Computed values

With DFT-r2SCAN, we obtain for Cu2AuInTiSe4 (space group P-42m, #111) a directional harmonic mean hole mass ⟨1/mh*⟩⁻¹ of 0.866 m₀.
Calculations on In3Al2P4Sb (space group R3m) with r2SCAN+D3(BJ) yield a directional harmonic mean hole mass ⟨1/mh*⟩⁻¹ of 0.267 m₀.
With r2SCAN+D3(BJ), we obtain for Cl (space group Cmce, #64) (under uniaxial strain of +2.25% in the [100] direction, other dimensions fixed) a directional harmonic mean hole mass ⟨1/mh*⟩⁻¹ of 3.695 m₀.
Calculations on In4Bi2Se9 (space group P-1) with rev-vdW-DF2 (remark: doubtful) yield a directional harmonic mean hole mass ⟨1/mh*⟩⁻¹ of 0.409 m₀.